α-Al2O3 (R-3c), N on O's site, charge 0, spin 1/2, about C2 symmetry, nucleus: Al with 6 O at 1.85 to 2.02 Å, 4.69 Å from the atom with the most spin, mean of 2 alike; r2SCAN on HSE06 geometries; quadrupole coupling eQVzz/h of ²⁷Al: 2.53 MHz; net spin on the atom (in its Voronoi cell): 0.003 electrons
2H-AlN, C at an interstitial site, charge +1, spin 1/2, about Cs symmetry, nucleus: Al with 4 N at 1.85 to 1.91 Å, 1.91 Å from the atom with the most spin; DD-PBE0 on HSE06 geometries; quadrupole coupling eQVzz/h of ²⁷Al: 16.8 MHz; net spin on the atom (in its Voronoi cell): 0.010 electrons